cubic magnesium germanide, (111) in-plane biaxial strain of +1% | SevenNet-l3i5+D3(BJ) (machine-learned potential) | cell volume per atom: 21.4 Å^3/atom
Zr2CoSi2 (Immm) | PBEsol | cell volume per atom: 15.5 Å^3/atom